Simulation summary

With LDA, we obtain for a Sc-for-Nb substitution in β-Nb2C (1 in every 18 substituted) (remark: doubtful: it includes the strain energy of another functional's geometry) a substitution energy of 0.43 eV. Calculations on a Cl-for-F substitution (7-fold site) in rhombohedral Ag6SrF8 [R-3] (1 in every 24 substituted) with r²SCAN+D3(BJ)-ATM (remark: doubtful: it includes the strain energy of another functional's geometry) yield a substitution energy of 1.18 eV. Calculations on a Zn-for-Mg substitution in trigonal Pd2PtY3Mg3 [P31m] (1 in every 9 substituted) with HSE yield a substitution energy of -0.10 eV. With GGA-PBEsol, we obtain for a Lu-for-Sc substitution in tetragonal InHfSc2 [P4/mmm] (1 in every 16 substituted) a substitution energy of 0.15 eV. With r²SCAN, we obtain for an In-for-Pb substitution (next to 2 S and 4 Te) in triclinic Pb6SSeTe4 [P1] (1 in every 18 substituted) a substitution energy of 0.56 eV. With PET-OMat-S (machine-learned potential), we obtain for a Cr-for-Sn substitution (site 1 of 2) in rhombohedral SnS2 [R-3m] (1 in every 12 substituted) (remark: doubtful: it includes the strain energy of another functional's geometry) a substitution energy of 0.00 eV. Calculations on a Se-for-Cd substitution in hexagonal CdTe (1 in every 18 substituted) with r²SCAN yield a substitution energy of 2.47 eV. With rev-vdW-DF2, we obtain for a Ga-for-Hg substitution in rhombohedral HgCd3S2Se2 [R3m] (1 in every 4 substituted) (remark: doubtful: it includes the strain energy of another functional's geometry) a substitution energy of -0.72 eV. With vdW-DF3-opt2, we obtain for an I-for-Te substitution in rhombohedral Ti2Te3 [R-3] (1 in every 18 substituted) (remark: doubtful: it includes the strain energy of another functional's geometry) a substitution energy of -0.02 eV. Calculations on a Cd-for-Ge substitution (next to 6 Pd and 3 Ti) in hexagonal PdTiGe [P-62m] (1 in every 9 substituted) with HSE yield a substitution energy of 2.07 eV. With HSE, we obtain for a Ge-for-Sb substitution in triclinic In4As3Sb [P1] (1 in every 4 substituted) (remark: doubtful: it includes the strain energy of another functional's geometry) a substitution energy of 1.13 eV. With HSE, we obtain for a Ge-for-Cu substitution in delafossite CuScO2 [R-3m] (1 in every 7 substituted) (remark: doubtful: it includes the strain energy of another functional's geometry) a substitution energy of 2.24 eV. Calculations on a S-for-O substitution (next to 6 Ba) in rhombohedral NiBa3O4 [R-3c] (1 in every 16 substituted) with AM05 (remark: doubtful: it includes the strain energy of another functional's geometry) yield a substitution energy of 2.37 eV. With BLYP+D3, we obtain for a Ge-for-Al substitution (site 2 of 5) in monoclinic Al5In3PAs7 [Cm] (1 in every 15 substituted) (remark: doubtful: it includes the strain energy of another functional's geometry) a substitution energy of 1.85 eV. With r²SCAN+rVV10, we obtain for a Zn-for-Mn substitution in tetragonal MnGe2 [I4/mcm] (1 in every 8 substituted) (remark: doubtful: it includes the strain energy of another functional's geometry) a substitution energy of 0.87 eV. Calculations on a Pb-for-Tl substitution in cubic ReTl2Cl6 [Fm-3m] (1 in every 8 substituted) with r²SCAN (remark: not the ground state; doubtful: the cell's symmetry or starting geometry may have kept it from a lower structure) yield a substitution energy of 1.15 eV. With r²SCAN, we obtain for a Cu-for-Ag substitution (10-fold site) in triclinic Ga4Ag8Sr [P-1] (1 in every 16 substituted) a substitution energy of 0.12 eV. Calculations on a Ga-for-Al substitution (next to 2 Al, 4 B and 8 Ru) in tetragonal Al3Ru4B2 [P4/mmm] (1 in every 12 substituted) with PET-OMat-S (machine-learned potential) yield a substitution energy of 1.30 eV. With GGA-PBEsol, we obtain for an Au-for-Cu substitution in orthorhombic Cu2La2O5 [Pbam] (1 in every 8 substituted) a substitution energy of 2.03 eV. With GGA-PBEsol, we obtain for a vanadium-for-Hf substitution (site 1 of 3) in monoclinic Hf5ScC6 [C2/m] (1 in every 20 substituted) a substitution energy of 1.39 eV. With r²SCAN, we obtain for Ru at a substitutional site in Si (1 in every 54 substituted) (remark: doubtful) a substitution energy of 1.03 eV. With GGA-PBEsol, we obtain for a Zn-for-Co substitution (site 1 of 2) in C14 Laves phase Co2Ta (1 in every 24 substituted) a substitution energy of 0.43 eV. With vdW-DF2, we obtain for Sn substituting for As (site 2 of 2) in In5P2As3 [F222] (1 in 9) a substitution energy of 1.13 eV. Calculations on an O-for-N substitution (next to 2 Ru) in orthorhombic RuLa2N3 [Immm] (1 in every 15 substituted) with MACE-MPA-0 (machine-learned potential) yield a substitution energy of -2.74 eV. With MACE-MPA-0 (machine-learned potential), we obtain for an Au-for-Mg substitution (site 1 of 3) in monoclinic ZnMg3O4 [Cm] (1 in every 12 substituted) a substitution energy of 6.53 eV. With HSE, we obtain for Co substituting for Ni in RuPt2NiAl4 [I4/mmm] (1 in 4) a substitution energy of 0.67 eV. Calculations on Al substituting for Ge (site 2 of 2) in La5Ge2Te [Fmmm] (1 in 8) with MACE-MPA-0 (machine-learned potential) yield a substitution energy of 1.13 eV. Calculations on Si substituting for Pd in kotulskite (PdTe) [P63/mmc] (1 in 16) with SG4 (remark: doubtful: it includes the strain energy of another functional's geometry) yield a substitution energy of 1.32 eV. Calculations on a Cu-for-Zn substitution (site 1 of 2) in hexagonal Zn3La4Si5 [P-6m2] (1 in every 9 substituted) with r²SCAN+SOC (remark: doubtful: it includes the strain energy of another functional's geometry) yield a substitution energy of 0.16 eV. With HSE, we obtain for an As-for-S substitution (site 1 of 3) in orthorhombic CdAg2SiS4 [Pmn2_1] (1 in every 16 substituted) (remark: doubtful: it includes the strain energy of another functional's geometry) a substitution energy of 1.80 eV. With SOGGA, we obtain for Sn substituting for Mg (next to 1 Mg, 3 Ru and 12 Zn) in Mg3RuZn8 [P3m1] (1 in 9) a substitution energy of 0.76 eV. Calculations on a Ga-for-Ge substitution in hexagonal Bi2Ge3O9 [P6_3/m] (1 in every 6 substituted) with HSE (remark: doubtful: it includes the strain energy of another functional's geometry) yield a substitution energy of 2.34 eV.